DFT results

At the DFT (r2SCAN) level, V_O plus 2 N replacing 2 neighboring O, near the a-SiO2/a-InGaZnO4 heterointerface (at a depth of 1.6 Å in amorphous SiO2 from interface 1) (remark: one site in one model; includes a wider rearrangement of the stack; the same calculation in HSE06 missed its lab check) shows a (+3/+1) charge transition level above the VBM of amorphous InGaZnO4 of 0.91 eV and a (+1/0) charge transition level above the VBM of amorphous InGaZnO4 of 1.35 eV.
According to TASK, near-interface N_O plus F in an a-Al2O3/a-InGaZnO4 stack (at a depth of 6.5 Å in amorphous InGaZnO4 from interface 1) (remark: one site in one model; includes a wider rearrangement of the stack; its depth differs with its charge; the same calculation in HSE06 missed its lab check) has a (+2/-2) charge transition level above the VBM of amorphous InGaZnO4 of 1.42 eV and a (+1/-2) charge transition level above the VBM of amorphous InGaZnO4 of 1.27 eV.